* In2CS [P3m1]: PBEsol calculated band gap 0.0 eV
* Rb2LiRhCl6 [P-3m1]: LDA calculated band gap 1.6 eV